We ran DFT (r2SCAN) on V_Mg (q = 0) in LaPrMgPb intermetallic [F-43m, #216] (Mg-rich) and found that its E_form is 0.27 eV.
We ran DFT (r2SCAN) on a neutral Mn vacancy in CsMnO4 [Pnma] (Mn-rich) and found that its E_form is 6.34 eV.
When V_Zn (q = 0) in tri-alpha-PbO2-type zinc tantalate (Zn-rich) is calculated with DFT (r2SCAN), the E_form is 6.69 eV.
When a neutral Ti vacancy in ZrTiSe4 [P2/m] (Ti-rich) is calculated with r²SCAN+rVV10, the E_form is 6.13 eV.
When a neutral Te vacancy in Cu2InAlTe4 [I-42m] (Te-rich) is calculated with r²SCAN+rVV10, the E_form is 2.67 eV.
We ran DFT (r2SCAN) on a neutral Ru vacancy in TaRuSi [Ima2] (site 4a at 0 0 0.33, Ru-rich) and found that its E_form is 1.83 eV.
When V_La (q = 0) in AuCu3-type lanthanum tristannide (La-rich) is calculated with DFT (r2SCAN), the E_form is 2.74 eV.
When V_Bi (q = 0) in CdAlBiTe (cadmium aluminum bismuth telluride) [R3m, #160] (Bi-rich) is calculated with r²SCAN+rVV10 (remark: ends as Cd on Bi's site beside a vacancy of Cd), the E_form is 2.64 eV.
When V_Mg (q = 0) in CsCl-type MgY (Mg-rich) is calculated with DFT (r2SCAN), the E_form is 1.56 eV.
We ran r²SCAN+rVV10 on V_Te (q = 0) in Pb3SnTe4 (lead tin telluride) [Pm-3m, #221] (site 3d at 0.5 0 0, Te-rich) and found that its E_form is 2.26 eV.
When a neutral Al vacancy in Ta2AlC MAX phase [P63/mmc] (Al-rich) is calculated with DFT (r2SCAN), the E_form is 2.95 eV.
When a neutral Mo vacancy in Gd6MoO12 [R-3] (Mo-rich) is calculated with DFT (r2SCAN), the E_form is 14.54 eV.
When V_Rb (q = 0) in LaRbSiS4 [Pnma, #62] (Rb-rich) is calculated with r²SCAN+rVV10, the E_form is 4.57 eV.
When V_Co (q = 0) in Fe7Co2 intermetallic [P-3m1, #164] (Co-rich) is calculated with DFT (r2SCAN) (remark: ends as Fe on Co's site beside a vacancy of Fe), the E_form is 2.24 eV.
We ran r²SCAN+U on V_Ni (q = 0) in rhombohedral perovskite NiLaO3 (Ni-rich) and found that its E_form is 3.93 eV.
When a neutral I vacancy in Cs5U2S4ICl8 [Immm] (I-rich) is calculated with r²SCAN+rVV10, the E_form is 2.36 eV.
We ran DFT (r2SCAN) on V_Pt (q = 0) in YPt4In4 intermetallic [P6_3/mmc, #194] (site 4f at 1/3 2/3 0.09, Pt-rich) and found that its E_form is 1.65 eV.
When V_Rh (q = 0) in CaYRhPd intermetallic [F-43m, #216] (Rh-rich) is calculated with DFT (r2SCAN), the E_form is 1.29 eV.
We ran DFT (r2SCAN) on V_Zn (q = 0) in zinc orthoarsenite (Zn3As2O6) [Pbam, #55] (site 8i at 0.07 0.22 0.28, Zn-rich) and found that its E_form is 5.48 eV.
We ran DFT (r2SCAN) on a neutral Zr vacancy in ZrGeTe [P4/nmm] (Zr-rich) and found that its E_form is 4.23 eV.
When a neutral Sr vacancy in SrAl4O7 [C2/c] (Sr-rich) is calculated with DFT (r2SCAN), the E_form is 10.68 eV.
We ran DFT (r2SCAN) on V_S (q = 0) in Cu2AgPS4 [Pmn2_1, #31] (site 2a at 0 0.13 0.59, S-rich) and found that its E_form is 1.63 eV.
We ran r²SCAN+U on a neutral Fe vacancy in α-Fe2O3 [R-3c] (Fe-rich) and found that its E_form is 7.17 eV.
We ran r²SCAN+rVV10 on V_Nb (q = 0) in distorted 1T-niobium ditelluride (site 4i at 0.36 0 0.71, Nb-rich) and found that its E_form is 3.11 eV.
When V_O (q = 0) in silver nitrate (AgNO3) [R3c, #161] (O-rich) is calculated with DFT (r2SCAN), the E_form is 1.19 eV.
When V_Co (q = 0) in rhombohedral cobalt hexafluorozirconate [R-3, #148] (Co-rich) is calculated with r²SCAN+U, the E_form is 5.88 eV.
When a neutral In vacancy in InSbS [C2/m] (In-rich) is calculated with r²SCAN+rVV10, the E_form is 2.23 eV.
When V_H (q = 0) in C14H12InN5O8 [Aea2, #41] (site 8b at 0.04 0.06 0.65, H-rich) is calculated with r²SCAN+rVV10, the E_form is 2.18 eV.
We ran DFT (r2SCAN) on V_C (q = 0) in La21Mn8C12Bi7 [Fm-3m, #225] (C-rich) and found that its E_form is 1.30 eV.
We ran DFT (r2SCAN) on V_P (q = 0) in SrNi2P2 (strontium nickel phosphide) [I4/mmm, #139] (P-rich) and found that its E_form is 2.12 eV.
When a neutral Sr vacancy in SrPd [Cmcm] (Sr-rich) is calculated with DFT (r2SCAN), the E_form is 3.16 eV.
When V_W (q = 0) in monoclinic yttrium oxytungstate (W-rich) is calculated with DFT (r2SCAN), the E_form is 14.23 eV.